PBEsol+D3(BJ) run on Cd2MgSe3 (space group Cm, no. 8), neutral Cd self-interstitial (Cd_{i}), 24 atoms per supercell, pure elements as reference (remark: doubtful: it includes the strain energy of another functional's geometry) finished: E_f = 2.31 eV
r2SCAN+D3(BJ) run on Ga6Zr10N (space group P-31m, no. 162), neutral Zr vacancy (V_{Zr}) (site 3 of 3), 34 atoms per supercell, pure elements as reference finished: E_f = 3.97 eV
rVV10 run on Rh4SrP3 (space group P4/mmm, no. 123), neutral Rh vacancy (V_{Rh}), 32 atoms per supercell, pure elements as reference (remark: doubtful: it includes the strain energy of another functional's geometry) finished: E_f = 1.50 eV
HSE run on Si3C (space group Cmcm, no. 63), neutral O interstitial (O_{i}), supercell of 32 atoms, under carbon-rich conditions (remark: doubtful: it includes the strain energy of another functional's geometry) finished: E_f = -3.03 eV
HSE run on Co4MnY (space group F-43m, no. 216), neutral Co vacancy (V_{Co}), 24 atoms per supercell, pure elements as reference (remark: doubtful: it includes the strain energy of another functional's geometry) finished: E_f = 0.92 eV
HSE run on ZnNiIrSr (space group R3m, no. 160), neutral Ni self-interstitial (Ni_{i}), 32 atoms per supercell, pure elements as reference (remark: doubtful: it includes the strain energy of another functional's geometry) finished: E_f = 1.26 eV
GGA-PBEsol run on GaZnIr2 (space group Fm-3m, no. 225), neutral Ga vacancy (V_{Ga}), 32 atoms per supercell, pure elements as reference (remark: doubtful) finished: E_f = 3.54 eV
MS-PBEl run on Ge3Si5 (space group I-42m, no. 121), neutral Si vacancy (V_{Si}) (next to 4 Si), supercell of 64 atoms, under germanium-rich conditions (remark: doubtful: it includes the strain energy of another functional's geometry) finished: E_f = 4.21 eV
r²SCAN run on Na4Ag2SbBi (space group Amm2, no. 38), neutral Bi antisite on the Na site (Bi_{Na}) (site 2 of 2), 32 atoms per supercell, pure elements as reference finished: E_f = 1.56 eV
HSE run on AlGa5N6 (space group Pmm2, no. 25), neutral Al vacancy (V_{Al}), 48 atoms per supercell, pure elements as reference finished: E_f = 9.66 eV
GGA-PBEsol run on titanium orthosilicate (space group F-43m, no. 216), neutral Ti antisite on the Si site (Ti_{Si}), 24 atoms per supercell, pure elements as reference finished: E_f = -0.16 eV
SevenNet-l3i5 (machine-learned potential) run on IrInO4 (space group I41md), neutral Ir vacancy, 24-atom cell, from the pure elements finished: E_f = 5.41 eV
r²SCAN run on CuCr5Se8 (space group I-4m2), neutral Cr vacancy (6-fold site), 28-atom cell, from the pure elements finished: E_f = 3.52 eV
HSE run on In3GaS3Se3 (space group R3), neutral Ga vacancy, 40-atom cell, from the pure elements (remark: doubtful: it includes the strain energy of another functional's geometry) finished: E_f = 4.65 eV
PET-MAD-S 1.6 (machine-learned potential) run on MoW3N4 (space group Pmn2_1, no. 31), neutral Mo vacancy (V_{Mo}), 32 atoms per supercell, pure elements as reference finished: E_f = -2.11 eV
PET-MAD-S 1.6 (machine-learned potential) run on AgPd2La3 (space group R-3c, no. 167), neutral La vacancy (V_{La}), 24 atoms per supercell, pure elements as reference finished: E_f = 2.49 eV
SOGGA run on IrNbTa2 (space group P4_2/mmc, no. 131), neutral Ta antisite on the Ir site (Ta_{Ir}), 32 atoms per supercell, pure elements as reference (remark: doubtful: it includes the strain energy of another functional's geometry) finished: E_f = 1.70 eV
GGA-PBEsol run on IrZr2 (space group I4/mcm, no. 140), neutral Ir self-interstitial (Ir_{i}), supercell of 24 atoms, under zirconium-rich conditions finished: E_f = 2.45 eV
DFT-LDA run on NiMnCaP2 (space group I-4m2, no. 119), neutral Mn vacancy (V_{Mn}), 25 atoms per supercell, pure elements as reference (remark: doubtful: it includes the strain energy of another functional's geometry) finished: E_f = 0.69 eV
rSCAN run on Ge7C (space group P-43m, no. 215), neutral Ge vacancy (V_{Ge}) (next to 1 C), supercell of 32 atoms, under carbon-rich conditions (remark: doubtful: it includes the strain energy of another functional's geometry) finished: E_f = 2.22 eV
PET-OMat-S (machine-learned potential) run on ThLi2Cs2Se4 (space group C2/m, no. 12), neutral Se vacancy (V_{Se}) (3-fold site), 27 atoms per supercell, pure elements as reference finished: E_f = 4.58 eV
vdW-DF-C09 run on Mo2WNbC2 (space group P2_1, no. 4), neutral H interstitial (H_{i}), 24 atoms per supercell, pure elements as reference (remark: doubtful: it includes the strain energy of another functional's geometry) finished: E_f = -0.14 eV
HSE run on NiInSb (space group F-43m, no. 216), neutral Sb vacancy (V_{Sb}), 24 atoms per supercell, pure elements as reference (remark: doubtful: it includes the strain energy of another functional's geometry) finished: E_f = 1.58 eV
r²SCAN run on Fe3RuTa2 (space group P6_3/mmc, no. 194), neutral Ta antisite on the Ru site (Ta_{Ru}), 36 atoms per supercell, pure elements as reference finished: E_f = 0.35 eV